{"compound": "orthorhombic CrFBr2", "space_group": "Immm, #71", "method": "TM", "remark": "doubtful: it includes the strain energy of another functional's geometry", "enthalpy of formation [eV atom⁻¹]": -1.60}
{"compound": "monoclinic SrScAgTe3", "space_group": "C2/m, #12", "method": "r²SCAN", "enthalpy of formation [eV atom⁻¹]": -1.27}
{"compound": "tetragonal Gd2Ni2In", "space_group": "P4/mbm, #127", "method": "MACE-MPA-0 (machine-learned potential)", "enthalpy of formation [eV atom⁻¹]": -0.51}
{"compound": "SrBa2YTe4", "space_group": "P2/m", "method": "r²SCAN", "enthalpy of formation [eV atom⁻¹]": -1.93}
{"compound": "monoclinic Pd3AuIn5Sn3", "space_group": "Cm, #8", "method": "r²SCAN", "enthalpy of formation [eV atom⁻¹]": -0.40}
{"compound": "VMo3Au2", "space_group": "P1", "method": "r²SCAN", "enthalpy of formation [eV atom⁻¹]": 0.12}
{"compound": "tetragonal BaSrCa2Se8", "space_group": "P422, #89", "method": "PBEsol+D3", "remark": "doubtful: it includes the strain energy of another functional's geometry", "enthalpy of formation [eV atom⁻¹]": -1.42}
{"compound": "HfTiF6", "space_group": "Fm-3m", "method": "GGA-PBEsol", "enthalpy of formation [eV atom⁻¹]": -3.36}
{"compound": "Rb2PdH6", "space_group": "Fm-3m", "method": "RPA@r2SCAN", "enthalpy of formation [eV atom⁻¹]": -0.22}
{"compound": "cubic Ti7Co", "space_group": "Im-3m, #229", "method": "r2SCAN+rVV10", "enthalpy of formation [eV atom⁻¹]": 0.08}
{"compound": "orthorhombic Au3NbTe4", "space_group": "Ima2, #46", "method": "SevenNet-0 (machine-learned potential)", "enthalpy of formation [eV atom⁻¹]": -0.20}
{"compound": "Ge8H26Al2N4", "space_group": "P-1", "method": "rVV10", "enthalpy of formation [eV atom⁻¹]": 0.01}